Simulation summary

crystal  case  theory  remark  result
dimerized Si(100)-(2×1) with one terminal Si-Cl bond per dimer atom  etch step (*Si)2(*SiCl)SiCl + NH3(g) → (*Si)2(*SiCl)Si(NH2) + HCl(g) (NH3 replacing Cl), supercell cross-section 1.18 nm²  r²SCAN+rVV10  -  dipole moment change Δμ_z per cell (z pointing out of the surface, after minus before the step, any volatile product removed) 0.19 e Å
amorphous SiO2 surface bearing 1.4 free OH groups per square nanometer  etch step (*O)3SiF + HCl(g) → (*O)2SiClF + *OH (HCl breaking the Si-O back bond), cleavage of the 1.65 Å bond of the Si initially coordinated by F at 1.58 Å and O at 1.63, 1.63 and 1.65 Å, cell area 1.45 nm²  r²SCAN+rVV10  one patch of a glass that a learned potential made; one site of one small amorphous model; other bonds change too; the surface is metastable, as it has a lower form  change in outward dipole moment per cell from the initial surface to the transition state -0.41 e Å; outward supercell dipole with surface-bound products minus that of the starting surface -0.07 e Å